Simulation summary

| formula | space group | functional | density [g/cm3] | formation energy ΔEcp relative to the most competing phases [meV/atom] | E_coh [eV per atom] |
|---|---|---|---|---|---|
| trigonal CsCu3Se2 | P-3m1 | GGA-PBE | 4.30 | -15 | 3.22 |